DFT results

According to LAK on r²SCAN geometries, an O atom (bonded to 3 Ga; 3.20 Å from the defect) at an O vacancy holding one H (charge +1; as H on metal; the missing O was bonded to 3 Ga; nearest metals Ga at 1.7 Å, Ga at 2.5 Å, Ga at 2.6 Å, Ga at 3.6 Å and Ga at 3.6 Å) in Ga2O3 (amorphous) (remark: such values missed their lab check; a learned potential made the glass; includes a lasting rearrangement of the glass) has a C_Q(¹⁷O) of 5.62 MHz.
At the HSE06 on r²SCAN geometries level, an O atom (bonded to 2 In and 1 Ga; 3.99 Å from the defect) at an O vacancy holding two H (charge 0; as two H on metals; the missing O was bonded to 1 In and 3 Zn; nearest metals Zn at 1.9 Å, Zn at 1.9 Å, In at 2.1 Å, Zn at 2.2 Å and In at 3.6 Å) in a-InGaZnO (In:Ga:Zn = 5:1:6) (remark: such values missed their lab check; a learned potential made the glass) shows a C_Q(¹⁷O) of 2.80 MHz.